{"formula": "AgSc₂CSn", "sg": "P4/mmm, tetragonal", "case": "cell parameters taken from MgSc₂CSn", "xc": "r2SCAN meta-GGA", "C33 [GPa]": 189.6, "C44 [GPa]": 48.62, "νH": 0.264, "polycrystalline longitudinal sound velocity [km s⁻¹]": 5.439, "transverse elastic wave velocity in the polycrystal [km s⁻¹]": 3.081, "θD from elastic constants [K]": 388.3}
{"formula": "MnCN₂ (manganese carbodiimide)", "sg": "P6₃/mmc, hexagonal", "xc": "HSE06 hybrid DFT", "remark": "not the ground state", "C33 [GPa]": 329.3, "C44 [GPa]": 13.08, "maximum spin magnetic moment on a single atom [μB]": 4.485, "νH": 0.361}
{"formula": "LaNbO₄ (lanthanum niobate)", "sg": "I4₁/amd, tetragonal", "xc": "HSE06 hybrid DFT", "C33 [GPa]": 254.6, "C44 [GPa]": 27.24, "νH": 0.364, "polycrystalline longitudinal sound velocity [km s⁻¹]": 5.716, "transverse elastic wave velocity in the polycrystal [km s⁻¹]": 2.645, "θD from elastic constants [K]": 349.2}
{"formula": "Zn₂Ta₂C", "sg": "R3̄m, rhombohedral", "xc": "DFT (PBEsol)", "C33 [GPa]": 222.1, "C44 [GPa]": 25.41, "νH": 0.377, "polycrystalline longitudinal sound velocity [km s⁻¹]": 4.112, "transverse elastic wave velocity in the polycrystal [km s⁻¹]": 1.829, "θD from elastic constants [K]": 253.1}
{"formula": "Mo₃NbTa₂", "sg": "R3̄m, rhombohedral", "case": "cell parameters taken from Hf₂NbMo₃", "xc": "r2SCAN meta-GGA", "C33 [GPa]": 275.4, "C44 [GPa]": 58.04, "νH": 0.342, "polycrystalline longitudinal sound velocity [km s⁻¹]": 4.887, "transverse elastic wave velocity in the polycrystal [km s⁻¹]": 2.394, "θD from elastic constants [K]": 303.4}
{"formula": "BeCdSiO4", "sg": "I-4", "case": "on the lattice of BeCdGeO4", "xc": "DFT (PBEsol)", "C33 [GPa]": 100.4, "C44 [GPa]": 64.75, "νH": 0.255, "polycrystalline longitudinal sound velocity [km s⁻¹]": 6.228, "transverse elastic wave velocity in the polycrystal [km s⁻¹]": 3.573, "θD from elastic constants [K]": 515.6}
{"formula": "In₃Ni₂Mn", "sg": "P4/mmm, tetragonal", "xc": "r2SCAN meta-GGA", "C33 [GPa]": 120.3, "C44 [GPa]": 61.48, "maximum spin magnetic moment on a single atom [μB]": 3.834, "νH": 0.326, "polycrystalline longitudinal sound velocity [km s⁻¹]": 4.232, "transverse elastic wave velocity in the polycrystal [km s⁻¹]": 2.152}
{"formula": "Na₂SnF₆ (sodium hexafluorostannate)", "sg": "P3̄1m, trigonal", "xc": "DFT (PBEsol)", "C33 [GPa]": 68.99, "C44 [GPa]": 33.66, "νH": 0.279, "polycrystalline longitudinal sound velocity [km s⁻¹]": 4.466, "transverse elastic wave velocity in the polycrystal [km s⁻¹]": 2.473, "θD from elastic constants [K]": 342.2}
{"formula": "tetragonal barium zirconium sulfide", "xc": "DFT (PBEsol)", "C33 [GPa]": 163.1, "C44 [GPa]": 25.32, "νH": 0.298, "polycrystalline longitudinal sound velocity [km s⁻¹]": 5.247, "transverse elastic wave velocity in the polycrystal [km s⁻¹]": 2.813, "θD from elastic constants [K]": 323.6}
{"formula": "In₄Nb₂Ca", "sg": "I4/mmm, tetragonal", "xc": "DFT (PBEsol)", "C33 [GPa]": 161.3, "C44 [GPa]": 57.42, "νH": 0.267, "polycrystalline longitudinal sound velocity [km s⁻¹]": 4.669, "transverse elastic wave velocity in the polycrystal [km s⁻¹]": 2.633, "θD from elastic constants [K]": 312.8}
{"formula": "Al₆Cu₃Ru", "sg": "P3m1, trigonal", "xc": "r2SCAN meta-GGA", "C33 [GPa]": 298.8, "C44 [GPa]": 78.27, "νH": 0.224, "polycrystalline longitudinal sound velocity [km s⁻¹]": 6.870, "transverse elastic wave velocity in the polycrystal [km s⁻¹]": 4.095, "θD from elastic constants [K]": 549.1}
{"formula": "GaRbAsH", "sg": "P6₃mc, hexagonal", "case": "cell parameters taken from RbAlAsH", "xc": "HSE06 hybrid DFT", "C33 [GPa]": 49.33, "C44 [GPa]": 21.51, "νH": 0.219, "polycrystalline longitudinal sound velocity [km s⁻¹]": 4.006, "transverse elastic wave velocity in the polycrystal [km s⁻¹]": 2.402, "θD from elastic constants [K]": 276.9}